Simulation summary

DFT (r2SCAN) gives tetragonal CaScAs (space group I4/mmm) an enthalpy of formation of -1.13 eV per atom.
DFT (r2SCAN) gives tetragonal Rh2MnIn (space group P4/mmm) an enthalpy of formation of -0.50 eV per atom.
r2SCAN+rVV10 gives FrSmZnSe3 (space group Cmcm) an enthalpy of formation of -1.63 eV per atom.
DFT (r2SCAN) gives tetragonal Sc2Rh4ZnAl (space group P4/mmm) an enthalpy of formation of -1.00 eV per atom.
r2SCAN+rVV10 gives Y4Te3S (space group Cmmm) an enthalpy of formation of -1.73 eV per atom.
DFT (r2SCAN) predicts that cubic MnIr3 (space group Pm-3m) has an enthalpy of formation of -0.22 eV per atom.
r2SCAN+U gives Sr3Cu2O4F2 (space group I4/mmm) an enthalpy of formation of -2.58 eV per atom.
r2SCAN+rVV10 gives Rb3Tl2InCl6 (space group C2/m) an enthalpy of formation of -1.68 eV per atom.